transition-state theory on HSE06-D3(BJ)//r2SCAN+rVV10 predicts that the reaction [C3H4F3S]* + MoO2Cl2 → Cl* + [C3H4F3S]MoO2Cl at a full inhibitor layer of CF3C2H4SH (bound by CF3C2H4SH + NH2* → C3H4SF3* + NH3; 3.4 per nm²) on amorphous Si$_{3}$N$_{4}$ with 4.3 NH$_{2}$ and 4.3 NH per 100 Å² of surface (1.16 nm² slab cell, gas phase at 10 Pa) (remark: not checked against measurements; its edge-sharing tetrahedra may be unusually reactive; one patch of a glass that a learned potential made; the slab has a lower form; with estimated vibrations) has a k$_{B}$ T² d ln k$_{des}$/dT for the gaseous product at 400 °C of 0.88 eV and a log10 k in s⁻¹ for the product desorption step at 400 °C of 12.5.
transition-state theory on HSE06-D3(BJ)//r2SCAN+rVV10 gives the reaction O-H* + MoO2Cl2 → O-MoO2Cl* + HCl at a full inhibitor layer of trichloro(propyl)silane (bound by Si(nPr)Cl3 + H* → SiC3H7Cl2* + HCl; 2.7 per nm²), less one molecule per cell, on amorphous Al2O3 with 7.2 OH per nm² (1.11 nm² cell, gas at 10 Pa) (remark: not checked against measurements; one patch of a glass that a learned potential made; the slab has a lower form; with estimated vibrations) a k$_{B}$ T² d ln k$_{des}$/dT for the gaseous product at 400 °C of 0.53 eV and a log10 k in s⁻¹ for the product desorption step at 400 °C of 12.2.